Calculated properties

We ran DFT-r2SCAN on monoclinic BiSnF7 (P21/c, monoclinic) and found that its electrons per atom (filled shells, Sn 5p) is 0.6, its band centre from the valence band top (filled shells, Sn 5p) is -4.14 eV, its electrons per atom (filled shells, F 2p) is 5.6 and its band centre from the valence band top (filled shells, F 2p) is -2.61 eV.
We ran DFT-r2SCAN on NaHSeO4 (P21/c) and found that its distance to the next valence band is 0.00 eV.